First-principles data

Q: What does vdW-DF-cx give for Ni substituting for Ir in SrCaIr2Si2 in P4mm (1 in 8)?
A: The electronic density of states near the Fermi level (within about 0.4 eV) is 0.499 states/eV per atom.